{"formula": "non-crystalline ZrO2 layer over a non-crystalline Al2O3 underlayer", "case": "O atom (bonded to 4 Zr at 2.11 to 2.50 Å; 2.1 Å from the defect's centre; 4.4 Å into the amorphous ZrO2 from the interface) at an O vacancy (charge +2; 5.5 Å into the amorphous ZrO2 from the interface) in a stack", "xc": "r2SCAN ΔSCF on HSE06 geometries", "remark": "atoms' shifts narrowly missed their lab check; one small model of the interface; includes a wider rearrangement of the stack", "core-level shift (CLS) of O 1s from its mean binding energy inside the pristine (defect-free) amorphous ZrO2 [eV]": 0.64}
{"formula": "Al2O3 on cation-terminated In0.5Ga0.5As(001)", "case": "O atom (bonded to 3 Al at 1.77 to 1.80 Å; 2.3 Å from the defect's centre; 2.7 Å into the amorphous Al2O3 from the interface) at an O vacancy (charge 0; 1.7 Å into the amorphous Al2O3 from the interface) in a stack", "xc": "PBEsol ΔSCF on HSE06 geometries", "remark": "atoms' shifts narrowly missed their lab check; one small model of the interface; the alloy is an ordered stand-in; includes a wider rearrangement of the stack; its carriers may lie in a trap of the stack's own", "defect-induced shift in the O 1s binding energy of the same atom [eV]": 1.45, "O 1s initial-state shift referenced to the same atom without the defect [eV]": 1.41, "ΔEB^final(O 1s), screening term only, vs. the same atom without the defect [eV]": 0.04}
{"formula": "α-cristobalite SiO2(101) with 4.9 Q³ silanols/nm²", "case": "O atom (in C4H10AlO3; bonded to 2 O) of the adsorbed product of the step O-AlEt2* + O3 → O-AlEt(CH2CH2-OOOH)* (earlier: AlEt3 monomer binds at O-H and loses Et as C2H6), adsorbate coverage of 0.61 per nm²", "xc": "PBEsol ΔSCF on r2SCAN+rVV10 geometries", "remark": "not checked against measurements; the product may have lower forms; less sure, as electrons probably drifted into a level that the hole pulls down", "ΔBE(O 1s) relative to the O atom bonded to 2 O atoms in O3(g) [eV]": -7.24}
{"formula": "cubic yttrium(III) oxide", "case": "Si substitutional on Y paired with a Zr substitutional on Y (Si_Y–Zr_Y), charge -2, on the Y site with 6 O at 2.25 to 2.33 Å and the Y site with 6 O at 2.28 Å, atom: O with 1 Zr at 1.95 Å and 2 Y at 2.19 to 2.35 Å, 2.0 Å from the defect", "xc": "r2SCAN ΔSCF", "remark": "such values missed their lab check", "ΔBE(O 1s) vs. defect-free bulk [eV]": -1.12, "initial-state component of the oxygen 1s XPS chemical shift, referenced to the defect-free host [eV]": -0.92, "core-hole screening component of the oxygen 1s XPS chemical shift vs. the defect-free crystal [eV]": -0.20}
{"formula": "amorphous Al2O3 on β-Ga2O3(-201)", "case": "O atom (bonded to 3 Al at 1.75 to 1.99 Å; 2.7 Å from the defect's centre; 1.3 Å into the amorphous Al2O3 from the interface) at an O vacancy with added H (charge +1; 0.9 Å into the amorphous Al2O3 from the interface) in a stack", "xc": "HSE06 ΔSCF", "remark": "atoms' shifts narrowly missed their lab check; one small model of the interface; the glass has partly ordered", "defect-induced shift in the O 1s binding energy of the same atom [eV]": 0.56}
{"formula": "(110)Si/SiO2 structure", "case": "O atom (bonded to 3 Si at 1.75 to 1.81 Å; 2.5 Å from the defect's centre; 0.4 Å into the Si from the interface) at interstitial H (charge +1; 0.1 Å into the amorphous SiO2 from the interface) in a stack", "xc": "r2SCAN ΔSCF on HSE06 geometries", "remark": "atoms' shifts narrowly missed their lab check; one small model of the interface", "defect-induced shift in the O 1s binding energy of the same atom [eV]": 2.20}
{"formula": "amorphous oxide of In and Zn in the atomic ratio 2:1", "case": "O atom (neighbours Zn at 2.10 Å (which has 4 O), In at 2.11 Å (4 O), In at 2.11 Å (6 O), In at 2.32 Å (6 O); 2.59 Å from the defect) at interstitial H (charge -1; as H on metal; nearest metals Zn at 1.9 Å, In at 2.0 Å, Zn at 2.1 Å, Zn at 2.8 Å and In at 3.3 Å)", "xc": "LAK ΔSCF on r2SCAN geometries", "remark": "not checked against measurements; a learned potential made the glass; usually not the lowest form at this charge; without the cell's charged background, about 0.2 eV higher per unit of positive charge", "ΔEB(O 1s) with respect to the pristine-film O average [eV]": -0.38}
{"formula": "pristine Cu(100)", "case": "O atom (bonded to C, and to 2 Cu of the surface; one of 2 alike) of intact adsorbed Mo(CO)6, adsorbate coverage of 0.99 per nm²", "xc": "PBEsol ΔSCF on r2SCAN+rVV10 geometries", "remark": "not checked against measurements; at best metastable, as a reacted form is lower", "O 1s XPS chemical shift (work function of the adsorbate-free surface added) from O bound to C in gas-phase molybdenum hexacarbonyl [eV]": -3.67}
{"formula": "HfO2 (amorphous) on WS2 (monolayer)", "case": "O atom (bonded to 3 Hf at 1.97 to 2.20 Å; 2.1 Å from the defect's centre; 3.3 Å into the amorphous HfO2 from the interface) at an O vacancy (charge 0; 4.2 Å into the amorphous HfO2 from the interface) in a stack", "xc": "HSE06 ΔSCF on HSE06+D3(BJ) geometries", "remark": "atoms' shifts narrowly missed their lab check; one small model of the interface", "core-level shift (CLS) of O 1s from its mean binding energy inside the pristine (defect-free) amorphous HfO2 [eV]": 0.16}
{"formula": "Al2O3 on a 4H-SiC(0001) substrate", "case": "O atom (bonded to 1 H at 0.97 Å, 1 Si at 1.73 Å and 1 Al at 1.93 Å; bonded to the added H; 0.8 Å into the amorphous Al2O3 from the interface at the Si face (0001) of 4H-SiC) at interstitial H (charge +1; 1.2 Å into the amorphous Al2O3 from the interface at the Si face (0001) of 4H-SiC) in a stack", "xc": "HSE06 ΔSCF", "remark": "atoms' shifts narrowly missed their lab check; one small model of the interface", "core-level shift (CLS) of O 1s from its mean binding energy inside the pristine (defect-free) amorphous Al2O3 [eV]": 1.81}
{"formula": "m-phase HfO2(001) on an amorphous SiO2 layer", "case": "O atom (bonded to 1 Si at 1.62 Å and 1 Hf at 1.97 Å with an angle of 105°; 3.2 Å from the defect's centre; 0.4 Å into the amorphous SiO2 from the interface) at an O vacancy with 2 Al in place of 2 Hf beside it (charge -2; 1.3 Å into the monoclinic HfO2 from the interface) in a stack", "xc": "r2SCAN ΔSCF on HSE06 geometries", "remark": "atoms' shifts narrowly missed their lab check; one small model of the interface; includes a wider rearrangement of the stack", "defect-induced shift in the O 1s binding energy of the same atom [eV]": -1.82}
{"formula": "amorphous oxide of Ga and Zn in the atomic ratio 1:5", "case": "O atom (neighbours Ga at 1.84 Å (which has 4 O), Ga at 1.88 Å (4 O), Ga at 1.97 Å (3 O); 3.52 Å from the defect) at an O vacancy (charge 0; the missing O was bonded to 1 Ga and 3 Zn; nearest metals Ga at 1.6 Å, Zn at 1.7 Å, Zn at 2.6 Å, Zn at 2.8 Å and Ga at 3.2 Å)", "xc": "LAK ΔSCF on r2SCAN geometries", "remark": "not checked against measurements; a learned potential made the glass", "ΔEB(O 1s) with respect to the pristine-film O average [eV]": 0.22}
{"formula": "hexagonal lanthanum(III) oxide", "case": "Zr substitutional on La (Zr_La), charge -1, atom: O with 1 Zr at 2.13 Å and 4 La at 2.74 to 2.75 Å, 2.1 Å from the defect", "xc": "PBEsol ΔSCF on r2SCAN geometries", "remark": "such values missed their lab check", "O 1s BE shift referenced to the same crystallographic site in the pristine host [eV]": 0.33, "ΔEB(O 1s) relative to the perfect-crystal O site average [eV]": 0.07}
{"formula": "nitrided SiO2 on the polar faces of 4H-SiC", "case": "O atom (bonded to 2 Si at 1.62 to 1.68 Å with an angle of 118°; 3.1 Å from the defect's centre; 4.0 Å into the amorphous SiO2 from the interface at the Si face (0001) of 4H-SiC) at interstitial H (charge +1; 1.4 Å into the amorphous SiO2 from the interface at the Si face (0001) of 4H-SiC) in a stack", "xc": "r2SCAN ΔSCF on HSE06 geometries", "remark": "atoms' shifts narrowly missed their lab check; one small model of the interface", "defect-induced shift in the O 1s binding energy of the same atom [eV]": 0.90}
{"formula": "TiN(001)/a-SiO2/TiN(001) stack with 1.7 extra O atoms per nm²", "case": "O atom (bonded to 2 Si at 1.61 to 1.66 Å with an angle of 134°; 2.6 Å from the defect's centre; 3.7 Å into the amorphous SiO2 from the electrode's outer plane) at an O vacancy (3.9 Å into the amorphous SiO2 from the electrode's outer plane) in a stack", "xc": "PBEsol ΔSCF on r2SCAN geometries", "remark": "atoms' shifts narrowly missed their lab check; one small model of the interface; the shift's zero is unsure by a few tenths of an eV", "ΔBE(O 1s) vs. the defect-free a-SiO2 average at 3–5.5 Å from the metal [eV]": -0.11, "O 1s core-level shift in the initial-state approximation, referenced to the average over sites 3–5.5 Å from the metal in defect-free a-SiO2 [eV]": 0.13, "total minus initial-state O 1s binding-energy shift, both referenced to the average 3–5.5 Å from the metal in amorphous SiO2 without the defect [eV]": -0.24}
{"formula": "amorphous mixed oxide of indium, gallium and zinc in the atomic proportions 1:3:6", "case": "O atom (neighbours Ga at 1.81 Å (which has 4 O), Zn at 1.90 Å (4 O), Zn at 1.97 Å (4 O); 2.46 Å from the defect) at an O vacancy (charge 0; the missing O was bonded to 2 Ga and 2 Zn; nearest metals Ga at 1.5 Å, Zn at 1.6 Å, Zn at 2.3 Å, Ga at 2.7 Å and Ga at 3.5 Å)", "xc": "r2SCAN ΔSCF", "remark": "not checked against measurements; a learned potential made the glass", "ΔEB(O 1s) with respect to the pristine-film O average [eV]": 0.00}